First-principles data

Task: estimate the r²SCAN+rVV10 with PBEsol's Born charges and ε∞ result for perovskite CaTiO3 with 1 Bi for Ca and 1 Li for Ca in 8 formula units (lowest arrangement found, stress-free, space group Pm, pseudocubic axes a ≤ b ≤ c, single domain at 0 K and fixed strain) (remark: this method missed its lab check; the perovskite cell's tilts and polarity may come from its cation order; the cell is polar, so this may be a frozen ferroelectric's response; r2SCAN+rVV10 overestimates undoped CaTiO3's permittivity).
Answer: mean static relative permittivity 125, total (electronic + ionic) dielectric constant along a 180, static κ along the b axis 139 and static dielectric constant along c 56.0

Task: estimate the DFT-r2SCAN result for Y+V co-substituted ZrO₂ with the tetragonal P42/nmc structure (cation-site fractions: 6.25% Y, 6.25% V) (stress-free, one quasi-random Zr28Y2V2O64 cell) (remark: the same calculation in r2SCAN+rVV10 missed its lab check).
Answer: average clamped static dielectric constant 39.7, smallest principal value of εr^S (static) 22.9, intermediate principal component of the static permittivity tensor (clamped) 45.8 and largest eigenvalue of the static dielectric tensor at fixed strain 50.5

Q: What does DFT-r2SCAN give for polar orthorhombic (Pca21) Hf₀.₅Zr₀.₅O₂ with Ti on 12.5% of the cation sites ((111) film at -2% biaxial strain, one quasi-random Hf14Zr14Ti4O64 cell) (remark: not checked against measurements)?
A: The average clamped static dielectric constant is 26.2, the κ along the surface normal of the film (static, fixed strain) is 27.8, the one third of the trace of the optical dielectric tensor is 5.14, the static dielectric constant for E ∥ a (long axis), clamped cell is 22.4, the low-frequency dielectric constant along [010], clamped cell is 27.8 and the static dielectric constant along the polar c axis at fixed strain is 28.5.

Q: What does DFT-HSE06 give for La+V co-substituted HfO₂ with the tetragonal P42/nmc structure (cation-site fractions: 6.25% La, 6.25% V) (stress-free, one quasi-random Hf28La2V2O64 cell) (remark: the same calculation in r2SCAN+rVV10 missed its lab check; the tetragonal cell is distorted, and is tetragonal only on average; the cell is held, and may deform if free; linear only in small fields)?
A: The average clamped static dielectric constant is 39.1, the smallest principal value of εr^S (static) is 22.1, the intermediate principal component of the static permittivity tensor (clamped) is 45.4 and the largest eigenvalue of the static dielectric tensor at fixed strain is 49.6.

Task: estimate the DFT-PBEsol result for perovskite-phase CaTiO₃ with Cd occupying 1 of the Ca sites in 8 formula units (stress-free, space group Pm, pseudocubic axes a ≤ b ≤ c, single domain at 0 K and fixed strain) (remark: the same calculation in r2SCAN+rVV10 missed its lab check; the perovskite cell's tilts and polarity may come from its cation order; the cell is polar, so this may be a frozen ferroelectric's response; r2SCAN+rVV10 overestimates undoped CaTiO3's permittivity).
Answer: mean static relative permittivity 196, total (electronic + ionic) dielectric constant along a 259, static κ along the b axis 209 and static dielectric constant along c 119

Task: estimate the DFT-r2SCAN result for the polar Pca2₁ phase of HfO₂ with 3.12 cat.% La and 3.12 cat.% P (stress-free, one quasi-random Hf30LaPO64 cell).
Answer: average clamped static dielectric constant 22.9, static dielectric constant for E ∥ a (long axis), clamped cell 19.6, low-frequency dielectric constant along [010], clamped cell 24.8 and static dielectric constant along the polar c axis at fixed strain 24.5

Q: What does r²SCAN+rVV10 with PBEsol's Born charges and ε∞ give for perovskite-phase BaTiO₃ with Si occupying 1 of the Ti sites in 8 formula units (stress-free, space group Cm, pseudocubic axes a ≤ b ≤ c, single domain at 0 K and fixed strain) (remark: this method missed its lab check; functionals give different forms of the perovskite cell; functionals disagree over twofold along one direction; functionals disagree on how polar it is; the cell is polar, so this may be a frozen ferroelectric's response)?
A: The mean static relative permittivity is 38.7, the total (electronic + ionic) dielectric constant along a is 65.8, the static κ along the b axis is 25.1 and the static dielectric constant along c is 25.1.

Task: estimate the r²SCAN+rVV10 with PBEsol's Born charges and ε∞ result for 16-formula-unit rock-salt MgO supercell with 2 Sc_Mg and 1 V_Mg (lowest arrangement found, stress-free, space group Fmm2, pseudocubic axes a ≤ b ≤ c, single domain at 0 K and fixed strain) (remark: this method missed its lab check; r2SCAN+rVV10 misses the rise in permittivity seen in real (Be,Mg)O films).
Answer: mean static relative permittivity 11.3, total (electronic + ionic) dielectric constant along a 11.1, static κ along the b axis 11.1 and static dielectric constant along c 11.7

Q: What does DFT-HSE06 give for polar orthorhombic (Pca21) Hf0.5Zr0.5O2 with Na on 6.25% of the cation sites and compensating vacancies on 4.69% of the O sites (stress-free, one quasi-random Hf15Zr15Na2O61 cell) (remark: linear only in small fields)?
A: The average clamped static dielectric constant is 26.3, the static dielectric constant for E ∥ a (long axis), clamped cell is 21.4, the low-frequency dielectric constant along [010], clamped cell is 23.7 and the static dielectric constant along the polar c axis at fixed strain is 33.9.

Task: estimate the r²SCAN+rVV10 with PBEsol's Born charges and ε∞ result for perovskite-phase SrHfO₃ with 1 lanthanum and 1 lithium co-substituted for strontium in every 8 formula units (lowest arrangement found, stress-free, space group Pm, pseudocubic axes a ≤ b ≤ c, single domain at 0 K and fixed strain) (remark: this method missed its lab check).
Answer: mean static relative permittivity 27.6, total (electronic + ionic) dielectric constant along a 31.7, static κ along the b axis 25.7 and static dielectric constant along c 25.5

Task: estimate the r²SCAN+rVV10 with PBEsol's Born charges and ε∞ result for rock-salt MgO with 1 Sc for Mg and 1 Li for Mg in 16 formula units (lowest arrangement found, stress-free, space group I4/mmm, pseudocubic axes a ≤ b ≤ c, single domain at 0 K and fixed strain) (remark: this method missed its lab check; r2SCAN+rVV10 misses the rise in permittivity seen in real (Be,Mg)O films).
Answer: mean static relative permittivity 10.6, total (electronic + ionic) dielectric constant along a 10.6, static κ along the b axis 10.6 and static dielectric constant along c 10.8

Q: What does DFT (LDA) give for rock-salt CaO with 1 Sr for Ca in 16 formula units (stress-free, space group Im-3m, pseudocubic axes a ≤ b ≤ c, single domain at 0 K and fixed strain) (remark: the same calculation in r2SCAN+rVV10 missed its lab check)?
A: The mean static relative permittivity is 15.6, the total (electronic + ionic) dielectric constant along a is 15.6, the static κ along the b axis is 15.6 and the static dielectric constant along c is 15.6.

Q: What does DFT-PBEsol give for rutile TiO2 with 2 In for Ti and 2 interstitial H in 8 formula units (lowest arrangement found, stress-free, space group Pm, the ideal rutile cell's axes a ≤ b, single domain at 0 K and fixed strain) (remark: the same calculation in r2SCAN+rVV10 missed its lab check; the cell is polar, so this may be a frozen ferroelectric's response; undoped rutile TiO2 comes out much too soft)?
A: The mean static relative permittivity is 70.7, the total (electronic + ionic) dielectric constant along a is 76.3, the static κ along the b axis is 79.6 and the static dielectric constant along c is 56.1.

Task: estimate the DFT-PBEsol result for the polar Pca2₁ phase of HfO₂ with 9.38 cat.% Ga and 9.38 cat.% V (stress-free, one quasi-random Hf26Ga3V3O64 cell).
Answer: average clamped static dielectric constant 31.3, static dielectric constant for E ∥ a (long axis), clamped cell 29.3, low-frequency dielectric constant along [010], clamped cell 31.2 and static dielectric constant along the polar c axis at fixed strain 33.3

Task: estimate the DFT (LDA) result for rutile-type TiO₂ with 4 substitutional P and 1 vacancy, both on the Ti sublattice, per 16 formula units (lowest arrangement found, stress-free, space group P1, the ideal rutile cell's axes a ≤ b, single domain at 0 K and fixed strain) (remark: the same calculation in r2SCAN+rVV10 missed its lab check; the rutile cell can't hold a distortion that may lower it; the cell is polar, so this may be a frozen ferroelectric's response; undoped rutile TiO2 comes out much too soft).
Answer: mean static relative permittivity 32.5, total (electronic + ionic) dielectric constant along a 28.9, static κ along the b axis 32.4 and static dielectric constant along c 36.1

Task: estimate the r²SCAN+rVV10 with PBEsol's Born charges and ε∞ result for perovskite SrTiO3 with 4 Pb for Sr in 8 formula units (one quasi-random cell, stress-free, space group P42mc, pseudocubic axes a ≤ b ≤ c, single domain at 0 K and fixed strain) (remark: this method missed its lab check; the cell is polar, so this may be a frozen ferroelectric's response; omits the quantum motion that keeps real SrTiO3 non-polar).
Answer: mean static relative permittivity 135, total (electronic + ionic) dielectric constant along a 183, static κ along the b axis 183 and static dielectric constant along c 39.2